DFT results

| Formula | Space group | System | Functional | Remark | Result |
|---|---|---|---|---|---|
| diamond cubic Si | - | interstitial gold (Au$_{\mathrm{i}}$) diffusion, path: the lowest for long-range travel, charge +1 | HSE06 | - | activation energy for migration 0.11 eV |
| TaC | Fm-3m | Au migration by the interstitial mechanism | PBEsol on r2SCAN geometries | not checked against measurements | 3D migration barrier 3.63 eV; solution energy at the highest saddle point, relative to bulk Au 13.77 eV; ΔE (true interstitial − most stable form, on a host atom's site) 1.73 eV; E$_m$ for the direct interstitial mechanism, solute never residing on a host site 1.89 eV |
| rocksalt MgO | - | chlorine–vacancy pair moving on the oxygen sublattice, path: the lowest for long-range travel, charge +1 | r²SCAN | a doubtful electronic state; not checked against measurements | activation energy for migration 4.60 eV |
| diffusion of the interstitial H along the Σ5 (310)[001] symmetric tilt grain boundary in CsCl-type IrAl | - | - | r²SCAN | not checked against measurements | activation energy for migration along [001] 0.39 eV; activation energy for migration along [1-30] 1.10 eV; excess migration barrier over bulk for the easiest direction -0.18 eV; migration barrier in the easiest direction minus the bulk's, plus the segregation energy -1.79 eV |